Simulation summary

Q: What does WC give for Sc1 W10 Y1 in C2/m (remark: doubtful: it includes the strain energy of another functional's geometry)?
A: The alloy formation enthalpy from the Cmmm parent compounds ScW5 and YW5 is 3.966 meV per atom.